DFT results

1. Pt5Ge (110) (space group C2/m, #12), 8.9 Å film: HSE06 hybrid DFT D(E) averaged from about 0.2 eV below to about 0.2 eV above EF 0.551 states/eV per atom
2. VWRu (space group P4/nmm), (100) surface, 4.5 Å film: LDA+SOC D(E) averaged from about 0.2 eV below to about 0.2 eV above EF 0.961 states/eV per atom, maximum local spin moment 0.514 Bohr magnetons, magnitude of the largest atomic orbital magnetic moment 0.013 Bohr magnetons
3. TiPt2Al (space group P4/mmm, #123): r2SCAN meta-GGA D(E) averaged from about 0.2 eV below to about 0.2 eV above EF 0.660 states/eV per atom, average electron speed at the Fermi level 3.716 10⁵ m/s
4. Pt3Sn4 (110) (space group C2/m, #12), 8.0 Å film: HSE06 hybrid DFT D(E) averaged from about 0.2 eV below to about 0.2 eV above EF 0.423 states/eV per atom
5. ScGe (101) (space group I4_1/amd, #141), 7.6 Å film: HSE06 hybrid DFT D(E) averaged from about 0.2 eV below to about 0.2 eV above EF 0.426 states/eV per atom
6. Pd2AgGa (110) (space group P4/mmm, #123), 6.2 Å film: HSE12s (remark: doubtful) D(E) averaged from about 0.2 eV below to about 0.2 eV above EF 0.241 states/eV per atom
7. PdCuZnAl (space group F-43m, #216): DFT (PBEsol) D(E) averaged from about 0.2 eV below to about 0.2 eV above EF 0.276 states/eV per atom, average electron speed at the Fermi level 11.54 10⁵ m/s, Voigt–Reuss–Hill shear modulus 38.11 GPa, E_Hill 105.5 GPa, elastic stiffness c11 164.4 GPa, elastic stiffness c12 146.3 GPa
8. TiWN (110) (space group I4_1md, #109), 6.0 Å film: rev-vdW-DF2 D(E) averaged from about 0.2 eV below to about 0.2 eV above EF 0.844 states/eV per atom